We ran the study of adsorption in BEEF-vdW (on RPBE's structures) on a (001)-oriented AuInTe2 surface (I-42m) and found that its standard deviation of the hydrogen adsorption energy over the BEEF-vdW ensemble is 0.10 eV.
We ran r2SCAN on Ti3TaGa2N2 (P3m1) and found that its E_f is -1.18 eV atom⁻¹.
We ran the study of adsorption in BEEF-vdW (on RPBE's structures) on a (0001)-oriented Co2Ni7 surface (P-31m) and found that its standard deviation of the hydrogen adsorption energy over the BEEF-vdW ensemble is 0.08 eV, its standard deviation of the sulfur adsorption energy over the BEEF-vdW ensemble is 0.17 eV and its BEEF-vdW error estimate for the adsorption energy of hydrogen relative to that of sulfur is 0.13 eV.
When Rb2MnTe2 (Ibam) is calculated with r2SCAN, the elastic shear modulus is 7 GPa and the elastic modulus (E) is 20 GPa.
We ran r2SCAN+rVV10 on SrGeTeO6 (P312) and found that its magnetization M is 0.00 μB/atom.
We ran r2SCAN+D4 on HfZrS6 (Pm) and found that its magnetization M is 0.00 μB/atom.
We ran r2SCAN on a (11-21)-oriented C40 WSi2 surface and found that its γ_surf is 2.05 J m⁻².
When Cu2HgGeSeS3 (Pmn2_1) is calculated with HSE06, the theoretical energy gap is 0.97 eV.
When LiCoAs (P4/nmm) is calculated with r2SCAN+rVV10, the volume is 13.8 Å^3/atom.
When pyrite-type CdSe2 is calculated with HSE06, the theoretical energy gap is 1.50 eV.
When Zn3In2Se6 (Cm) is calculated with r2SCAN+rVV10, the magnetization M is 0.00 μB/atom.
When K2Cu3Ge5O14 (P-1) is calculated with r2SCAN+U, the mass per unit volume is 4.37 g/cm^3 and the formation energy with respect to competing phases is 16 meV per atom.
We ran r2SCAN on CaPd4Sn2 (P4_2/mnm) and found that its theoretical energy gap is 0.00 eV.
When Y3InO6 (R-3) is calculated with r2SCAN+rVV10, the E_f is -3.41 eV atom⁻¹.
When B in an interstitial position in In4As3P (P-43m) is calculated with r2SCAN+rVV10 (remark: may include the filling of a band), the B binding energy (one added atom) is -3.85 eV.
When CaBeO2 (I-42d) is calculated with r2SCAN, the elastic shear modulus is 56 GPa and the elastic modulus (E) is 149 GPa.
When the (10-11) surface of CaMg2Sb2 (P-3m1) is calculated with r2SCAN+rVV10, the electron affinity Eea calculated with a semilocal XC functional is 2.70 eV and the depth of the valence band maximum below the vacuum level in semilocal DFT is 3.84 eV.
We ran HSE06 on Ge4Se9 (Pca2_1) and found that its theoretical Eg^dir is 2.32 eV.
When Sr8PtSi2O14 (C2) is calculated with HSE06 with spin-orbit coupling where it matters, at 300 K, the n-type DOS effective mass md* at the HSE06 level is 6.04 m_0.
When Ti3VC4 (Cmmm) is calculated with PBEsol, the mass per unit volume is 5.26 g/cm^3, the formation energy with respect to competing phases is 12 meV per atom and the DOS at EF is 0.31 per eV per atom.
When PuTa2Ru3 (P-3m1) is calculated with r2SCAN, the E_f is -0.24 eV atom⁻¹.
When a (10-14)-oriented ScTiN2 surface (R-3m) is calculated with RPBE, the RPBE-calculated hydrogen adsorption energy ΔE_H* is 0.57 eV.
We ran HSE06 on Ag16MnGe7O24 (P1) and found that its mass per unit volume is 6.30 g/cm^3 and its formation energy with respect to competing phases is 36 meV per atom.
When NaAg4F5 (I4/m) is calculated with r2SCAN+rVV10, the E_f is -1.52 eV atom⁻¹.